Within HSE06 on r²SCAN geometries, an O atom (bonded to 1 In and 2 Ga; 3.61 Å from the defect) at an O vacancy holding one H (charge -1; as H on metal; the missing O was bonded to 2 In and 2 Ga; nearest metals Ga at 1.8 Å, In at 2.4 Å, Ga at 2.5 Å, In at 3.1 Å and In at 3.3 Å) in amorphous phase of In-Ga-Zn-O with 2:3:1 cation stoichiometry (remark: such values missed their lab check; a learned potential made the glass; it may ionize in a larger cell; metals trap two of the electrons, and in HSE06 such forms are almost never as stable as charge +1) is found to have a quadrupole coupling C_Q of ¹⁷O of 5.67 MHz. An O atom (bonded to 4 In; 3.40 Å from the defect) at interstitial H (charge -1; as a hydroxyl; nearest metals Ga at 2.5 Å, In at 2.6 Å, In at 2.7 Å, Zn at 2.8 Å and In at 2.8 Å) in amorphous phase of In-Ga-Zn-O with 3:1:1 cation stoichiometry was studied in LAK on r²SCAN geometries (remark: such values missed their lab check; a learned potential made the glass; it may ionize in a larger cell; metals trap two of the electrons, and in HSE06 such forms are almost never as stable as charge +1), where its quadrupole coupling C_Q of ¹⁷O equals -2.30 MHz. Within LAK on r²SCAN geometries, an O atom (bonded to 2 In and 2 Ga at 1.89 to 2.31 Å) in amorphous phase of In-Ga-Zn-O with 3:2:1 cation stoichiometry (pristine, quenched model 6) (remark: such values missed their lab check; a learned potential made the glass) is found to have a quadrupole coupling C_Q of ¹⁷O of 2.24 MHz. Within LAK on r²SCAN geometries, an O atom (bonded to 2 In and 1 Ga; to 3 In and 1 Ga without the defect; 2.70 Å from the defect) at an O vacancy holding two H (charge 0; as two H on metals; the missing O was bonded to 3 In; nearest metals In at 1.9 Å, In at 2.1 Å, In at 2.3 Å, In at 3.1 Å and Ga at 3.4 Å) in amorphous In-Ga-Zn oxide (In:Ga:Zn = 2:1:1) (remark: such values missed their lab check; a learned potential made the glass) is found to have a quadrupole coupling C_Q of ¹⁷O of 3.47 MHz. An O atom (bonded to 4 In at 2.09 to 2.29 Å) in indium gallium oxide (amorphous, 3 In per 1 Ga) (pristine, quenched model 5) was studied in LAK on r²SCAN geometries (remark: such values missed their lab check; a learned potential made the glass), where its quadrupole coupling C_Q of ¹⁷O equals -1.42 MHz. An O atom (bonded to 1 In, 1 Ga and 1 Zn; 3.09 Å from the defect) at interstitial H (charge -1; as H on metal; nearest metals Zn at 1.6 Å, Ga at 1.8 Å, Zn at 2.9 Å, Ga at 3.0 Å and Ga at 3.3 Å) in amorphous phase of In-Ga-Zn-O with 1:1:2 cation stoichiometry was studied in HSE06 on r²SCAN geometries (remark: such values missed their lab check; a learned potential made the glass; usually not the lowest form at this charge; includes a lasting rearrangement of the glass), where its quadrupole coupling C_Q of ¹⁷O equals 4.71 MHz. Within LAK on r²SCAN geometries, an O atom (bonded to 1 In and 2 Ga; to 2 In and 2 Ga without the defect; 1.68 Å from the defect) at an O vacancy (charge +2; the missing O was bonded to 1 In and 2 Ga; nearest metals Ga at 2.0 Å, In at 2.6 Å, Zn at 2.8 Å, Ga at 2.8 Å and Ga at 3.2 Å) in amorphous InGaZnO4 of low density (5.24 g/cm³) (remark: such values missed their lab check; a learned potential made the glass; includes a lasting rearrangement of the glass) is found to have a quadrupole coupling C_Q of ¹⁷O of 4.99 MHz. Within HSE06 on r²SCAN geometries, an O atom (bonded to 2 In and 1 Zn; 2.91 Å from the defect) at an O vacancy with one H 3.2 Å away (charge -1; as H on metal; the missing O was bonded to 4 Zn; the metals nearest to the vacant site are Zn at 1.5 Å, Zn at 1.6 Å, Zn at 2.0 Å, Zn at 2.7 Å and Zn at 3.2 Å) in amorphous In-Zn oxide (In:Zn = 1:3) (remark: such values missed their lab check; a learned potential made the glass; it may ionize in a larger cell; metals trap two of the electrons, and in HSE06 such forms are almost never as stable as charge +1) is found to have a quadrupole coupling C_Q of ¹⁷O of 5.73 MHz. An O atom (bonded to 1 In, 1 Ga and 2 Zn; 3.95 Å from the defect) at interstitial H (charge +1; as a hydroxyl; nearest metals Zn at 2.4 Å, Zn at 2.4 Å, Zn at 2.6 Å, Ga at 2.8 Å and Zn at 2.8 Å) in amorphous phase of In-Ga-Zn-O with 1:3:6 cation stoichiometry was studied in HSE06 on r²SCAN geometries (remark: such values missed their lab check; a learned potential made the glass; includes a lasting rearrangement of the glass), where its quadrupole coupling C_Q of ¹⁷O equals -4.52 MHz. An O atom (bonded to 3 In at 2.07 to 2.16 Å) in indium zinc oxide (amorphous, 2 In per 1 Zn) (pristine, quenched model 7) was studied in r²SCAN with semicore states (remark: such values missed their lab check; a learned potential made the glass), where its quadrupole coupling C_Q of ¹⁷O equals 3.43 MHz. Within LAK on r²SCAN geometries, an O atom (bonded to 2 Ga and 1 Zn at 1.82 to 2.00 Å) in amorphous phase of In-Ga-Zn-O with 1:4:1 cation stoichiometry (pristine, quenched model 5) (remark: such values missed their lab check; a learned potential made the glass) is found to have a quadrupole coupling C_Q of ¹⁷O of 5.46 MHz. Within HSE06 on r²SCAN geometries, an O atom (bonded to 4 In; 3.52 Å from the defect) at interstitial H (charge -1; as a hydroxyl; nearest metals Zn at 2.2 Å, In at 2.5 Å, Zn at 2.5 Å, Zn at 2.6 Å and Zn at 2.7 Å) in indium zinc oxide (amorphous, 1 In per 2 Zn) (remark: such values missed their lab check; a learned potential made the glass; it may ionize in a larger cell; metals trap two of the electrons, and in HSE06 such forms are almost never as stable as charge +1; includes a lasting rearrangement of the glass; the sign means little, as η is near 1) is found to have a quadrupole coupling C_Q of ¹⁷O of -1.80 MHz. An O atom (bonded to 1 In and 3 Zn; to 2 In and 2 Zn without the defect; 3.55 Å from the defect) at interstitial H (charge -1; as a hydroxyl; nearest metals Ga at 2.4 Å, Ga at 2.6 Å, Ga at 2.6 Å, Zn at 2.7 Å and Zn at 2.8 Å) in amorphous phase of In-Ga-Zn-O with 1:1:4 cation stoichiometry was studied in LAK on r²SCAN geometries (remark: such values missed their lab check; a learned potential made the glass; it may ionize in a larger cell; metals trap two of the electrons, and in HSE06 such forms are almost never as stable as charge +1; includes a lasting rearrangement of the glass), where its quadrupole coupling C_Q of ¹⁷O equals -2.14 MHz. An O atom (bonded to 3 Ga and 1 Zn; 3.71 Å from the defect) at an O vacancy with one H 3.5 Å away (charge -1; as H on metal; the missing O was bonded to 2 Ga and 1 Zn; the metals nearest to the vacant site are Ga at 1.3 Å, Ga at 1.8 Å, Zn at 2.1 Å, Ga at 3.2 Å and Ga at 3.5 Å) in gallium zinc oxide (amorphous, 2 Ga per 1 Zn) was studied in HSE06 on r²SCAN geometries (remark: such values missed their lab check; a learned potential made the glass; metals trap two of the electrons), where its quadrupole coupling C_Q of ¹⁷O equals 3.51 MHz. Within r²SCAN with semicore states, an O atom (bonded to 2 In and 1 Ga at 1.82 to 2.09 Å) in indium gallium oxide (amorphous, 1 In per 1 Ga) (pristine, quenched model 7) (remark: such values missed their lab check; a learned potential made the glass) is found to have a quadrupole coupling C_Q of ¹⁷O of 4.50 MHz. An O atom (bonded to 1 In and 3 Ga; 3.88 Å from the defect) at interstitial H (charge -1; as H on metal; nearest metals In at 1.8 Å, Ga at 1.9 Å, Ga at 2.6 Å, In at 2.7 Å and Ga at 3.2 Å) in amorphous In-Ga oxide (In:Ga = 1:2) was studied in LAK on r²SCAN geometries (remark: such values missed their lab check; a learned potential made the glass; usually not the lowest form at this charge), where its quadrupole coupling C_Q of ¹⁷O equals 2.15 MHz. An O atom (bonded to 1 Ga and 2 Zn; 2.77 Å from the defect) at an O vacancy holding one H (charge +1; as H on metal; the missing O was bonded to 1 Ga and 3 Zn; nearest metals Zn at 1.8 Å, Zn at 2.0 Å, Zn at 2.3 Å, Ga at 2.9 Å and Zn at 3.4 Å) in amorphous phase of In-Ga-Zn-O with 2:1:3 cation stoichiometry was studied in LAK on r²SCAN geometries (remark: such values missed their lab check; a learned potential made the glass), where its quadrupole coupling C_Q of ¹⁷O equals 3.73 MHz. Within HSE06 on r²SCAN geometries, an O atom (bonded to 1 Ga and 2 Zn; 3.39 Å from the defect) at interstitial H (charge +1; as a hydroxyl; nearest metals Ga at 2.4 Å, Zn at 2.6 Å, Ga at 3.2 Å, Zn at 3.4 Å and Zn at 3.6 Å) in gallium zinc oxide (amorphous, 1 Ga per 1 Zn) (remark: such values missed their lab check; a learned potential made the glass; includes a lasting rearrangement of the glass) is found to have a quadrupole coupling C_Q of ¹⁷O of 4.14 MHz. An O atom (bonded to 1 In and 2 Ga; 2.97 Å from the defect) at an O vacancy holding one H (charge -1; as H on metal; the missing O was bonded to 1 In and 2 Ga; nearest metals In at 1.9 Å, Ga at 2.0 Å, Ga at 2.8 Å, Ga at 3.5 Å and Ga at 3.6 Å) in indium gallium oxide (amorphous, 1 In per 5 Ga) was studied in HSE06 on r²SCAN geometries (remark: such values missed their lab check; a learned potential made the glass; it may ionize in a larger cell; metals trap two of the electrons, and in HSE06 such forms are almost never as stable as charge +1), where its quadrupole coupling C_Q of ¹⁷O equals 4.81 MHz. Within r²SCAN with semicore states, an O atom (bonded to 3 In at 2.06 to 2.11 Å) in indium gallium oxide (amorphous, 2 In per 1 Ga) (pristine, quenched model 4) (remark: such values missed their lab check; a learned potential made the glass) is found to have a quadrupole coupling C_Q of ¹⁷O of 2.11 MHz. Within LAK on r²SCAN geometries, an O atom (bonded to 3 In and 1 Zn; 3.22 Å from the defect) at interstitial H (charge -1; as a hydroxyl; nearest metals Zn at 2.5 Å, In at 2.6 Å, In at 2.8 Å, In at 2.9 Å and In at 3.3 Å) in amorphous phase of In-Ga-Zn-O with 10:1:1 cation stoichiometry (remark: such values missed their lab check; a learned potential made the glass; it may ionize in a larger cell; metals trap two of the electrons, and in HSE06 such forms are almost never as stable as charge +1; the sign means little, as η is near 1) is found to have a quadrupole coupling C_Q of ¹⁷O of -2.33 MHz. Within LAK on r²SCAN geometries, an O atom (bonded to 2 Ga and 1 Zn; 3.90 Å from the defect) at an O vacancy holding two H (charge 0; as two H on metals; the missing O was bonded to 2 Ga and 2 Zn; nearest metals Zn at 1.9 Å, Ga at 2.0 Å, Ga at 2.1 Å, Zn at 2.4 Å and Zn at 3.4 Å) in amorphous phase of In-Ga-Zn-O with 1:3:2 cation stoichiometry (remark: such values missed their lab check; a learned potential made the glass) is found to have a quadrupole coupling C_Q of ¹⁷O of 5.00 MHz. Within HSE06 on r²SCAN geometries, an O atom (bonded to 4 In; 3.72 Å from the defect) at an O vacancy holding one H (charge +1; as H on metal; the missing O was bonded to 4 In; nearest metals In at 2.0 Å, In at 2.3 Å, In at 2.5 Å, In at 2.9 Å and Zn at 3.4 Å) in indium zinc oxide (amorphous, 5 In per 1 Zn) (remark: such values missed their lab check; a learned potential made the glass; the sign means little, as η is near 1) is found to have a quadrupole coupling C_Q of ¹⁷O of -2.96 MHz. An O atom (bonded to 1 Ga and 3 Zn; 3.20 Å from the defect) at an O vacancy (charge 0; the missing O was bonded to 1 Ga and 3 Zn; nearest metals Ga at 1.4 Å, Zn at 1.6 Å, Zn at 2.2 Å, Zn at 2.3 Å and Zn at 3.2 Å) in gallium zinc oxide (amorphous, 1 Ga per 2 Zn) was studied in r²SCAN (remark: such values missed their lab check; a learned potential made the glass; the sign means little, as η is near 1), where its quadrupole coupling C_Q of ¹⁷O equals -2.29 MHz and its field-gradient asymmetry η equals 0.99.